First-principles data

crystal  symmetry  system  method  remark  result
Ir  Fm-3m, no. 225  unsupported 3.11-nm-thick nanosheet with (111) faces, made, number of atomic layers N = 14  PBEsol on rescaled r²SCAN geometries  not checked against measurements  excess energy with respect to bulk at 0 K 0.152 eV per atom; surface excess energy based on nominal area at 0 K 2.68 J/m^2
aqueous reaction between HCl and the [Ga(OH)3(NH2)]⁻ anion yielding NH3 and [GaCl(OH)3]⁻  -  1 mol dm⁻³ in pure water, undissociated forms, no explicit solvent  r²SCAN-D4/SMD//B3LYP-D4  checked against only a few measurements  Gibbs free energy change for the reaction at 25 °C -129.1 kJ mol⁻¹